Simulation summary

Compound & Space group & System & Theory & Result \\
\hline
Sr$_3$As$_4$ & Fdd2 & (010) slab, 4.4 Å film & DFT (PBEsol) & E$_{vac}$ − E$_{CBM}$ 2.38 eV \\
Cu$_3$Ni & Pm$\bar{3}$m & - & EAM (force field) & G$_H$ 56.13 GPa; Hill-averaged Young's modulus 149.5 GPa; mixing enthalpy (reference states: Cu and Ni, both in space group Fm$\bar{3}$m) 18.74 meV/atom; ν (Hill average) 0.332; longitudinal wave speed c$_L$ in a polycrystal 5.032 km s⁻¹; transverse elastic wave velocity in the polycrystal 2.526 km s⁻¹ \\